{"formula": "SrNiCuAu", "sg": "No. 6", "case": "ε_biax = +1% in the (100) plane, all other strains zero", "xc": "r2SCAN meta-GGA", "DOS within ~0.2 eV of EF [states/eV per atom]": 0.468, "energy difference ΔE with respect to the unstrained lattice [meV per atom]": 1.929, "mean in-plane stress (negative in compression) [GPa]": 1.584}
{"formula": "1T-SnSe2", "case": "biaxially strained by +0.75% in the (10-10) plane", "expt.": "SnSe2 (P-3m1): electron mass 0.4 m_e (single crystal, effective mass, n-type, uncertainty 0.2)", "xc": "MS-PBEl", "electron effective mass [m_0]": 0.39}